First-principles data

A 2D form of ScAgP2S6 in P-31c (2 layers thick) was studied in LDA, where its valence band maximum below the vacuum level equals 6.07 eV.
The As_Te defect (site 1 of 3) in W2SeTe3 in P3m1 (As doping level: 8.33%) was studied in LDA (remark: doubtful: the moment doesn't fit the electron count, so bands are partly filled on this k-mesh), where its net μ_spin per cell equals 0.624 μ_B and its largest single-site spin moment (m_max) equals 0.080 μ_B.
Within PET-OMAD-S (machine-learned potential), Y2ScIn3AlGaN8 in Cm is found to have a ΔEf of -0.76 eV atom⁻¹.
The (010) surface of HfO2 in Pca21 (10.0 Å film) was studied in HSE06@PBE, where its valence band maximum below the vacuum level equals 8.24 eV.
Within GFN1-xTB (tight binding), the Ta_Nb defect in NbWS4 in P-6m2 (on 1 of 4 sublattice sites) is found to have a mean density of states in a window of roughly ±0.4 eV centred on EF of 0.469 states/eV per atom.
Br substituting for S in Au3TaS2Te2 in Cmm2 (under -0.8% of biaxial strain in the (010) plane (on the ordered crystal's own axes), 1 in 8) was studied in LDA (remark: doubtful: the moment doesn't fit the electron count, so bands are partly filled on this k-mesh), where its net μ_spin per cell equals 0.600 μ_B and its largest single-site spin moment (m_max) equals 0.147 μ_B.
Within PBEsol, a (0001) slab of α-quartz silicon dioxide (9.1 Å slab) is found to have an EA of 4.69 eV. When SiO2 (phase not stated) is measured, the electron affinity is 0.9 eV.
The V_Se[0] defect (site 1 of 3) in Hf3ZrS5Se3 in Cm (calculated in a cell of 24 atoms) was studied in r²SCAN+D3(BJ)-ATM (remark: doubtful: the moment doesn't fit the electron count, so bands are partly filled on this k-mesh), where its computed energy gap between occupied and unoccupied states equals 0.000 eV.
Within PBE, a (001) slab of manganese ditelluride in Pa-3 (13.4 Å slab) (remark: doubtful) is found to have an average nearest-neighbor distance of 2.702 Å.
The S_C defect in niobium subcarbide in P-3m1 (S doping level: 16.7%) was studied in PBEsol, where its mean density of states in a window of roughly ±0.4 eV centred on EF equals 0.485 states/eV per atom.
Within r2SCAN, the La_Ba defect (next to 3 S and 3 Se) in Ba3S2Se in P-6m2 (La doping level: 16.7%) (remark: doubtful: the moment doesn't fit the electron count, so bands are partly filled on this k-mesh) is found to have a net μ_spin per cell of 0.500 μ_B and a largest single-site spin moment (m_max) of 0.136 μ_B.
A 2D form of Hf3Se4STe was studied in r2SCAN, where its valence band maximum below the vacuum level equals 5.67 eV.
Within r2SCAN, the V_Mo[0] defect (site 1 of 2) in molybdenum mononitride in P6_3/mmc (supercell of 32 atoms, under molybdenum-rich conditions) is found to have an E_form of 1.21 eV.
Within PET-OMat-S (machine-learned potential), the (11-20) surface of GaAlN2 in P3m1 (6.3 Å film) is found to have a surface energy per unit area of 1.93 J/m2.
The (001) surface of CrSb2 in Pnnm (7.9 Å film) was studied in PBE, where its net magnetization equals 1.08 μB/atom.
Within WC, rock-salt zirconium mononitride in Fm-3m (remark: doubtful: it includes the strain energy of another functional's geometry) is found to have a ΔEf of -2.17 eV atom⁻¹. Experimentally, ZrN (Fm-3m) has a formation enthalpy of -87 kcal/mol (298 K).
Within revPBE, InGaAsN in Pmc21 (remark: doubtful: it includes the strain energy of another functional's geometry) is found to have a ΔEf of -0.09 eV atom⁻¹.
Within PBE, Li substituting for Cu in lautite (CuAsS) in Pnma (1 in 8) is found to have an a of 11.46 Å, a length of lattice vector b of 3.835 Å, a unit-cell parameter c of 5.495 Å, a ⟨d⟩ from the doped site to its 4 NNs of 2.446 Å and a change in average atomic volume of 1.120 %.
LaIrGe3 in I4mm was studied in r2SCAN, where its mean density of states in a window of roughly ±0.4 eV centred on EF equals 0.296 states/eV per atom.
GaInPSb in R3m was studied in LDA, where its computed VBM–CBM gap equals 0.00 eV.
Within PBE+D4, Al4AsPSb2 in Pm is found to have a volume of 25.1 Å³/atom.
Within PBEsol, a (100) slab of Ga2Al3P2As3 in Imm2 (4.0 Å slab) is found to have a valence band maximum below the vacuum level of 5.55 eV.
Within PBE, a (010) slab of InGa3As4 in Cm (4.1 Å slab) is found to have an EA of 3.52 eV.
The Ge_B defect in a sheet of boron arsenide (on 1 of 16 sublattice sites) was studied in HSEsol (remark: doubtful: the step to a band edge, which was taken from another method's bands, may not hold here), where its computed widest gap in the density of states around EF equals 0.878 eV and its computed energy gap between occupied and unoccupied states equals 0.605 eV.